Simulation summary

Crystal & Space group & Theory & Computed band gap with spin-orbit coupling [eV] \\
\hline
Au$_{7}$Ag$_{5}$ & No. 12 & r2SCAN & 0.00 \\
SnInPtCa & No. 12 & r2SCAN & 0.00 \\